## Zn4Se2STe (Pmm2)
DFT-r2SCAN results
D_calc: 5.176 g/cm3
nearest-neighbor distance averaged over all atoms: 2.422 angstrom
a-axis length: 4.042 angstrom
b-axis lattice constant: 8.093 angstrom
lattice constant c: 5.678 angstrom
mean separation ⟨d⟩ between zinc and its 4 closest neighbors: 2.475 angstrom

## ordered Ge1.5SnSi0.5N4 (No. 6)
DFT-PBEsol results
D_calc: 5.290 g/cm3
nearest-neighbor distance averaged over all atoms: 1.836 angstrom
a-axis length: 8.175 angstrom
b-axis lattice constant: 3.156 angstrom
lattice constant c: 8.254 angstrom
β (conventional cell): 118.6 °

## ordered In0.5Ga0.5ScO3 (No. 146)
DFT-PBEsol results
D_calc: 5.405 g/cm3
nearest-neighbor distance averaged over all atoms: 2.019 angstrom
a-axis length: 5.281 angstrom
lattice constant c: 14.14 angstrom
mean separation ⟨d⟩ between gallium and its 6 closest neighbors: 2.026 angstrom
mean separation ⟨d⟩ between scandium and its 6 closest neighbors: 2.117 angstrom

## CdGa2Se4 (No. 111)
DFT-PBEsol results
D_calc: 5.319 g/cm3
nearest-neighbor distance averaged over all atoms: 2.462 angstrom
a-axis length: 5.479 angstrom
lattice constant c: 5.905 angstrom
mean separation ⟨d⟩ between gallium and its 4 closest neighbors: 2.437 angstrom
experiment: CdGa2Se4 (defect chalcopyrite, I-4): density 5.32 g/cm³

## TeSe (No. 3)
PBE+D3(BJ) results
D_calc: 6.112 g/cm3
nearest-neighbor distance averaged over all atoms: 2.618 angstrom
mean separation ⟨d⟩ between tellurium and its 2 closest neighbors: 2.752 angstrom
mean separation ⟨d⟩ between selenium and its 2 closest neighbors: 2.625 angstrom

## ordered Mg0.5Zn0.5Si0.5Ge0.5O3 (No. 146)
DFT-PBE results
D_calc: 4.914 g/cm3
nearest-neighbor distance averaged over all atoms: 1.864 angstrom
a-axis length: 4.910 angstrom
lattice constant c: 13.90 angstrom
mean separation ⟨d⟩ between germanium and its 6 closest neighbors: 1.925 angstrom
mean separation ⟨d⟩ between silicon and its 6 closest neighbors: 1.820 angstrom

## La2YH6F3 (R-3m)
DFT-PBEsol results
D_calc: 3.735 g/cm3
nearest-neighbor distance averaged over all atoms: 2.244 angstrom
a-axis length: 6.988 angstrom
lattice constant c: 13.56 angstrom
mean separation ⟨d⟩ between lanthanum and its 8 closest neighbors: 2.353 angstrom
mean separation ⟨d⟩ between yttrium and its 8 closest neighbors: 2.232 angstrom

## TiPd3Si3Ge (Pm)
DFT-PBEsol results
D_calc: 7.319 g/cm3
nearest-neighbor distance averaged over all atoms: 2.488 angstrom
a-axis length: 5.867 angstrom
b-axis lattice constant: 3.078 angstrom
lattice constant c: 6.584 angstrom
β (conventional cell): 90.69 °